Relaxed structures from a DFT study of N on Se's site at the Se core of the 30° Shockley partial in ZnSe (F-43m)

They can include metastable forms and reference structures, such as a clean host or a free molecule. Learned potentials proposed many of the starting structures, and made any amorphous part.

The defect in the dipole's cell (NSe287Zn288, charge +3), relaxed in r2SCAN:
576
Lattice="21.4935 -19.6491 0.9503 20.2659 19.6491 -1.1305 0 0 16.0278" pbc="T T T"
Zn 13.342 10.186 -0.452
Zn 27.235 10.237 -0.512
Se 27.246 12.682 -0.471
Se 22.652 6.129 -0.355
Zn 18.006 6.922 -0.361
Zn 24.946 6.966 -0.412
Se 17.992 9.379 -0.383
Se 24.935 9.413 -0.426
Zn 20.305 10.205 -0.376
Se 13.367 12.657 -0.441
Zn 15.697 13.463 -0.364
Zn 22.637 13.49 -0.373
Zn 22.704 3.681 -0.278
Se 20.327 12.664 -0.347
Se 22.695 15.952 -0.289
Zn 18.086 16.762 -0.259
Se 25.23 -0.419 -0.081
Zn 27.479 0.463 -0.104
Zn 18.454 -2.858 0.09
Zn 25.424 -2.874 0.11
Se 30.209 -3.623 0.224
Zn 11.662 -3.105 0.227
Zn 30.193 -6.123 0.315
Se 13.946 -6.99 0.381
Zn 9.307 -6.239 0.526
Se 9.351 -3.797 0.565
Zn 32.562 -2.913 0.574
Zn 9.708 0.403 0.6
Se 37.248 -3.72 0.665
Zn 4.74 -2.896 0.799
Se 39.713 -0.424 0.82
Se 4.88 -0.412 0.946
Se 32.775 -0.418 0.865
Zn 37.425 0.418 0.865
Zn 2.552 0.437 0.985
Se 37.59 2.867 1.066
Se 9.88 2.781 1.21
Zn 5.101 3.727 1.169
Zn 33.082 3.788 1.209
Se 33.067 6.206 1.279
Zn 30.74 0.666 1.403
Zn 7.522 6.915 1.365
Se 30.752 3.032 1.454
Zn 12.25 3.559 1.462
Se 12.187 6.036 1.49
Zn 28.406 7.015 1.462
Se 28.407 9.447 1.478
Zn 26.122 13.532 1.547
Se 26.122 6.156 1.587
Zn 14.503 6.898 1.586
Zn 21.487 6.948 1.647
Se 14.502 9.363 1.56
Se 21.475 9.403 1.625
Zn 16.825 10.185 1.616
Zn 23.782 10.238 1.585
Se 16.851 12.649 1.64
Se 23.811 12.698 1.617
Se 16.93 2.839 1.693
Se 23.881 2.858 1.734
Zn 19.239 3.666 1.728
Zn 26.148 3.718 1.657
Se 19.18 6.12 1.654
Zn 19.17 13.475 1.66
Se 19.228 15.936 1.736
Zn 21.542 16.776 1.722
Se 14.832 -0.456 1.824
Se 21.747 -0.414 1.91
Se 28.7 -0.407 1.925
Zn 17.151 0.389 1.875
Zn 24.036 0.413 1.901
Se 24.267 -16.763 2.109
Zn 19.64 -15.934 2.138
Se 19.628 -3.68 2.092
Se 26.637 -3.666 2.136
Zn 15.043 -2.903 2.119
Zn 21.929 -2.861 2.072
Se 19.7 -13.485 2.212
Se 26.664 -13.483 2.212
Zn 22.017 -12.658 2.185
Se 22.039 -10.205 2.207
Zn 17.414 -9.372 2.249
Zn 24.357 -9.391 2.214
Se 17.376 -6.922 2.22
Se 24.353 -6.932 2.181
Zn 19.693 -6.129 2.177
Zn 26.674 -6.137 2.224
Zn 28.962 -2.893 2.183
Zn 15.125 -12.651 2.305
Se 29.026 -10.259 2.297
Se 31.363 -6.957 2.337
Se 12.726 -3.715 2.331
Se 15.11 -10.216 2.353
Zn 31.348 -9.441 2.383
Zn 12.761 -6.169 2.366
Zn 10.463 -9.421 2.49
Se 10.452 -6.982 2.541
Zn 33.699 -6.18 2.508
Se 33.746 -3.701 2.579
Zn 8.346 -2.966 2.632
Zn 36.099 -2.902 2.672
Se 5.965 -3.642 2.757
Se 9.063 -0.555 2.763
Zn 40.866 0.428 2.834
Se 36.249 -0.435 2.855
Zn 33.999 0.46 2.89
Se 1.406 -0.41 2.976
Zn 5.634 0.598 2.991
Zn 36.479 3.718 3.083
Se 6.321 2.875 3.174
Se 34.156 2.887 3.191
Zn 8.762 3.496 3.302
Zn 31.908 7.011 3.299
Se 8.694 6.001 3.357
Se 11.015 9.353 3.446
Zn 29.548 3.819 3.473
Se 29.585 6.231 3.453
Zn 11.011 6.873 3.481
Zn 27.227 10.226 3.493
Se 27.22 12.668 3.543
Se 13.398 2.846 3.589
Se 15.686 6.109 3.609
Zn 18.009 6.927 3.65
Zn 24.946 6.962 3.595
Se 17.993 9.384 3.624
Se 24.928 9.407 3.582
Zn 13.339 10.18 3.555
Zn 20.308 10.207 3.63
Se 13.365 12.652 3.565
Zn 15.696 13.462 3.643
Zn 22.639 13.49 3.628
Se 20.417 2.852 3.747
Se 27.324 2.889 3.666
Zn 15.758 3.661 3.673
Zn 22.71 3.682 3.73
Se 22.652 6.129 3.654
Se 20.328 12.665 3.657
Se 22.699 15.95 3.701
Zn 18.086 16.762 3.749
Zn 13.826 0.49 3.79
Se 18.278 -0.419 3.916
Se 25.224 -0.418 3.925
Zn 20.58 0.407 3.904
Zn 27.474 0.463 3.902
Se 11.164 -0.608 3.962
Se 20.78 -16.769 4.132
Zn 23.099 -15.931 4.113
Se 23.111 -3.673 4.092
Zn 18.461 -2.866 4.082
Zn 25.423 -2.874 4.118
Se 23.173 -13.481 4.183
Zn 18.56 -12.651 4.223
Zn 25.491 -12.654 4.205
Se 25.53 -10.2 4.22
Zn 20.879 -9.391 4.212
Se 20.858 -6.939 4.185
Se 27.868 -6.934 4.239
Zn 16.224 -6.138 4.239
Zn 23.171 -6.13 4.177
Se 16.156 -3.685 4.154
Se 30.211 -3.626 4.23
Se 16.247 -13.487 4.299
Se 18.561 -10.201 4.251
Zn 27.86 -9.406 4.278
Zn 30.195 -6.127 4.32
Zn 13.943 -9.402 4.359
Se 13.916 -6.958 4.367
Zn 11.513 -3.048 4.367
Se 11.627 -10.207 4.481
Zn 9.273 -6.245 4.571
Zn 32.563 -2.914 4.58
Se 9.242 -3.808 4.701
Se 37.247 -3.721 4.672
Zn 4.75 -2.898 4.771
Se 39.714 -0.424 4.828
Se 32.773 -0.418 4.871
Zn 37.426 0.415 4.873
Se 4.84 -0.425 4.98
Zn 2.531 0.438 4.999
Se 37.592 2.864 5.071
Zn 5.105 3.725 5.183
Zn 33.082 3.791 5.215
Se 33.065 6.21 5.286
Zn 7.522 6.928 5.322
Zn 30.739 0.667 5.409
Se 9.917 2.782 5.417
Se 30.752 3.033 5.46
Se 12.195 6.096 5.522
Zn 28.405 7.016 5.471
Se 28.402 9.447 5.486
Zn 12.229 3.644 5.605
Se 26.122 6.156 5.595
Zn 14.521 6.92 5.607
Se 14.509 9.381 5.57
Se 21.465 9.394 5.634
Zn 16.832 10.196 5.625
Zn 23.77 10.219 5.595
Se 16.856 12.658 5.646
Se 23.777 12.672 5.628
Zn 26.082 13.488 5.565
Se 16.923 2.848 5.708
Se 23.881 2.857 5.744
Zn 19.241 3.665 5.738
Zn 26.148 3.718 5.666
Se 19.175 6.117 5.664
Zn 21.483 6.941 5.657
Zn 19.176 13.481 5.666
Se 19.238 15.941 5.74
Zn 21.557 16.779 5.725
Se 14.732 -0.416 5.902
Se 21.748 -0.415 5.927
Se 28.698 -0.406 5.93
Zn 17.079 0.401 5.882
Zn 24.038 0.413 5.912
Zn 10.238 0.389 5.98
Se 24.268 -16.762 6.104
Zn 19.641 -15.933 6.144
Se 19.615 -3.675 6.101
Se 26.638 -3.666 6.141
Zn 14.985 -2.872 6.136
Zn 21.922 -2.864 6.081
Se 19.701 -13.483 6.218
Se 26.665 -13.48 6.198
Zn 22.019 -12.659 6.191
Se 22.042 -10.206 6.212
Zn 24.36 -9.391 6.22
Se 17.376 -6.934 6.249
Se 24.354 -6.932 6.187
Zn 19.69 -6.126 6.185
Zn 26.675 -6.137 6.227
Zn 28.964 -2.892 6.188
Zn 15.118 -12.633 6.312
Se 29.027 -10.25 6.282
Zn 17.413 -9.382 6.264
Se 31.366 -6.96 6.342
Se 15.097 -10.194 6.358
Zn 31.354 -9.446 6.387
Zn 12.754 -6.175 6.382
Se 12.707 -3.726 6.356
Zn 10.458 -9.424 6.503
Zn 33.7 -6.181 6.515
Se 10.449 -6.988 6.56
Se 33.746 -3.701 6.586
Zn 8.124 -2.875 6.725
Zn 36.099 -2.903 6.679
Se 5.835 -3.707 6.782
Zn 40.872 0.426 6.844
Se 36.248 -0.435 6.861
Zn 33.998 0.459 6.895
Se 1.412 -0.408 6.996
Se 8.174 -0.438 6.961
Zn 5.964 0.518 6.977
Zn 36.479 3.717 7.085
Se 6.276 2.931 7.187
Se 34.156 2.887 7.195
Zn 8.654 3.701 7.319
Zn 31.91 7.014 7.309
Se 8.671 6.146 7.36
Zn 29.55 3.821 7.48
Se 29.588 6.233 7.461
Zn 11.02 6.903 7.521
Se 11.021 9.379 7.465
Zn 27.234 10.241 7.504
Se 13.459 2.85 7.634
Se 15.695 6.122 7.625
Zn 24.948 6.965 7.604
Se 17.994 9.39 7.633
Se 24.935 9.411 7.591
Zn 13.346 10.19 7.569
Zn 20.308 10.211 7.641
Se 13.37 12.66 7.575
Se 27.236 12.685 7.552
Zn 22.634 13.496 7.642
Se 27.326 2.89 7.673
Zn 15.78 3.676 7.715
Zn 22.706 3.68 7.74
Se 22.653 6.129 7.662
Zn 18.013 6.936 7.664
Se 20.324 12.668 7.667
Zn 15.7 13.465 7.652
Se 22.686 15.954 7.723
Se 20.411 2.852 7.757
Zn 18.089 16.763 7.753
Se 18.241 -0.412 7.913
Se 25.225 -0.418 7.933
Zn 20.553 0.405 7.91
Zn 27.476 0.464 7.909
Se 11.473 -0.438 8.009
Zn 13.722 0.444 8.024
Se 20.782 -16.77 8.135
Zn 23.103 -15.931 8.116
Se 23.113 -3.673 8.095
Zn 18.436 -2.857 8.091
Zn 25.424 -2.874 8.122
Se 23.178 -13.48 8.186
Zn 18.562 -12.651 8.231
Zn 25.501 -12.66 8.207
Se 25.533 -10.203 8.223
Zn 20.882 -9.391 8.217
Se 20.86 -6.939 8.189
Se 27.87 -6.932 8.241
Zn 23.173 -6.129 8.183
Se 16.125 -3.661 8.163
Se 30.212 -3.623 8.235
Se 16.249 -13.489 8.294
Se 18.565 -10.201 8.262
Zn 27.862 -9.406 8.274
Zn 16.212 -6.114 8.253
Zn 30.196 -6.124 8.323
Zn 11.533 -2.864 8.349
Zn 13.938 -9.377 8.374
Se 13.903 -6.928 8.394
Se 11.63 -10.203 8.49
Zn 9.283 -6.183 8.574
Zn 32.565 -2.913 8.587
Se 9.279 -3.738 8.666
Se 37.25 -3.719 8.679
Zn 4.724 -2.848 8.806
Se 39.711 -0.423 8.834
Se 32.776 -0.417 8.878
Zn 37.424 0.417 8.878
Se 4.863 -0.388 8.967
Zn 2.567 0.445 9.013
Zn 9.405 0.431 9.003
Se 37.591 2.867 9.076
Zn 5.085 3.728 9.19
Zn 33.084 3.788 9.221
Se 9.803 2.842 9.332
Se 33.07 6.205 9.29
Zn 7.493 6.976 9.349
Zn 30.741 0.667 9.415
Se 30.753 3.033 9.467
Se 12.175 6.03 9.543
Zn 28.408 7.022 9.477
Se 28.41 9.454 9.494
Zn 12.207 3.538 9.614
Se 26.125 6.158 9.603
Zn 14.493 6.891 9.62
Se 14.5 9.36 9.58
Se 21.468 9.396 9.642
Zn 16.822 10.183 9.636
Zn 23.773 10.225 9.601
Se 23.786 12.679 9.635
Zn 26.09 13.508 9.569
Se 16.933 2.838 9.733
Zn 26.149 3.719 9.672
Se 19.177 6.118 9.673
Zn 21.483 6.943 9.665
Se 16.849 12.647 9.656
Zn 19.168 13.475 9.676
Zn 21.539 16.78 9.736
Se 23.882 2.858 9.75
Zn 19.237 3.665 9.755
Se 19.225 15.936 9.751
Se 21.738 -0.413 9.93
Se 28.7 -0.406 9.935
Zn 17.115 0.383 9.946
Zn 24.029 0.413 9.916
Se 24.251 -16.753 10.116
Zn 19.643 -15.935 10.148
Se 19.62 -3.675 10.091
Se 26.638 -3.665 10.146
Zn 21.923 -2.86 10.083
Se 14.801 -0.414 10.093
Se 19.705 -13.485 10.223
Se 26.655 -13.471 10.217
Zn 22.023 -12.658 10.195
Se 22.045 -10.206 10.218
Zn 24.363 -9.391 10.224
Se 24.357 -6.933 10.192
Zn 19.691 -6.124 10.188
Zn 26.677 -6.136 10.232
Zn 15.009 -2.853 10.193
Zn 28.964 -2.891 10.194
Zn 15.127 -12.647 10.31
Se 15.113 -10.21 10.344
Se 29.019 -10.212 10.298
Zn 17.417 -9.364 10.271
Se 17.373 -6.913 10.259
Zn 31.35 -9.424 10.398
Se 31.366 -6.943 10.35
Zn 12.736 -6.083 10.4
Se 12.671 -3.614 10.398
Zn 10.464 -9.405 10.506
Zn 33.703 -6.173 10.523
Se 10.451 -6.964 10.558
Se 33.75 -3.695 10.593
Zn 8.184 -2.904 10.704
Zn 36.103 -2.9 10.687
Se 5.866 -3.685 10.788
Zn 40.868 0.428 10.849
Se 36.252 -0.433 10.87
Zn 34.001 0.46 10.903
Se 1.402 -0.408 10.992
Se 8.337 -0.444 10.973
Zn 6.035 0.447 10.976
Zn 36.482 3.718 11.093
Se 6.255 2.89 11.188
Se 34.158 2.888 11.203
Zn 8.599 3.7 11.291
Zn 31.911 7.008 11.31
Se 8.655 6.149 11.361
Zn 29.55 3.82 11.486
Se 29.588 6.232 11.467
Zn 11.005 6.906 11.508
Se 11.016 9.381 11.466
Zn 27.235 10.238 11.51
Se 15.67 6.072 11.628
Zn 24.948 6.966 11.61
Se 17.985 9.367 11.64
Se 24.935 9.411 11.597
Zn 13.342 10.189 11.573
Zn 20.298 10.199 11.646
Se 13.368 12.66 11.581
Se 27.237 12.682 11.557
Zn 22.63 13.491 11.646
Se 13.422 2.64 11.653
Se 27.326 2.89 11.68
Zn 15.703 3.61 11.72
Zn 22.711 3.682 11.748
Se 22.655 6.129 11.669
Zn 17.988 6.905 11.67
Se 20.321 12.659 11.673
Zn 15.698 13.465 11.659
Se 22.684 15.95 11.724
Se 20.422 2.85 11.764
Zn 18.088 16.763 11.765
Se 25.227 -0.419 11.934
Zn 20.564 0.405 11.932
Zn 27.476 0.463 11.913
Se 18.273 -0.412 11.963
Se 20.775 -16.769 12.145
Zn 23.094 -15.926 12.123
Se 23.112 -3.674 12.1
Zn 18.452 -2.85 12.081
Zn 25.423 -2.876 12.129
Se 23.172 -13.476 12.198
Zn 18.565 -12.654 12.235
Zn 25.492 -12.65 12.218
Se 25.53 -10.194 12.235
Zn 20.885 -9.39 12.224
Se 20.861 -6.938 12.193
Zn 23.174 -6.13 12.188
Se 16.146 -3.625 12.208
Se 30.211 -3.618 12.244
Se 16.25 -13.488 12.303
Se 18.568 -10.204 12.264
Zn 27.855 -9.39 12.293
Se 13.936 -6.974 12.337
Se 27.867 -6.92 12.254
Zn 16.218 -6.076 12.275
Zn 30.195 -6.117 12.334
Zn 13.954 -9.412 12.351
Zn 14.105 0.261 12.418
Se 11.636 -10.211 12.485
Zn 11.602 -3.042 12.545
Zn 9.288 -6.204 12.584
Zn 32.565 -2.91 12.594
Se 9.289 -3.759 12.681
Se 37.25 -3.719 12.688
Zn 4.721 -2.855 12.804
Se 39.716 -0.423 12.846
Se 32.775 -0.416 12.885
Zn 37.428 0.418 12.889
Se 4.853 -0.394 12.956
Zn 2.558 0.446 12.993
Zn 9.363 0.465 13.002
Se 37.592 2.867 13.086
Se 11.61 -0.587 13.204
Zn 5.079 3.726 13.182
Zn 33.083 3.789 13.228
Se 9.802 2.855 13.288
Se 33.068 6.207 13.297
Zn 30.739 0.667 13.422
Zn 7.492 6.97 13.358
Se 30.753 3.033 13.473
Zn 12.233 3.567 13.546
Se 12.172 6.043 13.524
Zn 28.408 7.019 13.484
Se 28.411 9.451 13.5
Se 26.125 6.159 13.61
Zn 14.494 6.892 13.612
Se 14.501 9.36 13.582
Se 21.461 9.385 13.647
Zn 16.823 10.183 13.638
Zn 23.766 10.217 13.606
Se 23.78 12.671 13.64
Zn 26.085 13.489 13.571
Se 16.912 2.763 13.711
Zn 19.204 3.624 13.747
Zn 26.151 3.72 13.68
Se 19.165 6.089 13.675
Zn 21.469 6.929 13.668
Se 16.852 12.648 13.662
Zn 19.171 13.476 13.682
Zn 21.553 16.778 13.743
Se 23.885 2.859 13.758
Se 19.235 15.938 13.76
Se 21.763 -0.417 13.937
Se 28.698 -0.406 13.943
Zn 16.858 0.241 13.912
Zn 24.046 0.414 13.924
N 15.027 -0.443 13.98
Se 24.247 -16.755 14.123
Se 19.62 -3.671 14.106
Zn 21.921 -2.867 14.091
Zn 15.087 -2.399 14.123
Zn 19.643 -15.935 14.16
Se 19.703 -13.485 14.233
Se 26.652 -13.474 14.222
Zn 22.022 -12.659 14.208
Se 22.044 -10.206 14.228
Zn 24.362 -9.39 14.238
Se 24.355 -6.932 14.202
Zn 19.696 -6.115 14.194
Zn 26.675 -6.137 14.248
Se 26.637 -3.666 14.156
Zn 28.962 -2.89 14.203
Zn 15.124 -12.643 14.319
Se 29.017 -10.218 14.309
Zn 17.415 -9.379 14.272
Se 17.385 -6.932 14.252
Se 15.105 -10.206 14.356
Zn 31.348 -9.428 14.404
Se 31.364 -6.946 14.358
Zn 12.829 -6.252 14.385
Se 12.954 -3.826 14.358
Zn 10.471 -9.429 14.505
Se 10.491 -6.994 14.544
Zn 33.7 -6.175 14.529
Se 33.747 -3.697 14.6
Zn 8.15 -2.913 14.688
Zn 36.099 -2.901 14.694
Se 5.847 -3.703 14.79
Se 8.19 -0.447 14.923
Se 36.249 -0.433 14.877
Zn 40.878 0.426 14.859
Zn 33.999 0.46 14.911
Se 1.422 -0.408 14.997
Zn 5.953 0.502 14.963
Zn 36.479 3.718 15.101
Se 6.258 2.914 15.192
Se 34.156 2.888 15.211
Zn 8.626 3.686 15.275
Zn 31.91 7.008 15.32
Se 8.665 6.131 15.368
Zn 14.153 0.298 15.542
Zn 29.55 3.819 15.493
Se 29.587 6.23 15.474
Zn 11.013 6.898 15.505
Se 11.017 9.374 15.47
Se 11.777 -0.642 15.608
Se 13.476 2.725 15.56
Se 15.688 6.102 15.627
Se 27.327 2.889 15.687
Zn 15.76 3.652 15.666
Se 20.413 2.85 15.766
Se 18.271 -0.424 15.903
Zn 20.56 0.404 15.91
Zn 23.101 -15.931 16.135
Se 23.113 -3.674 16.11
Se 16.146 -3.63 16.109
Se 20.781 -16.771 16.156
Se 23.176 -13.481 16.21
Zn 18.561 -12.654 16.244
Zn 25.498 -12.661 16.23
Se 25.531 -10.204 16.247
Zn 20.88 -9.389 16.23
Se 20.859 -6.938 16.202
Zn 16.223 -6.079 16.238
Zn 23.172 -6.129 16.198
Se 16.246 -13.488 16.312
Se 18.564 -10.205 16.271
Zn 27.86 -9.411 16.313
Se 27.868 -6.935 16.266
Zn 13.957 -9.426 16.386
Se 11.633 -10.212 16.5
